Computed values

WTiZrSnS₈ [P1̄, No. 2] was studied in HSEsol (remark: doubtful: the cell and its end members may not have kept one structure), where its enthalpy of mixing ΔH_mix from the C2/m end members WTiSn₂S₈ and WTiZr₂S₈ equals -1.981 meV per atom.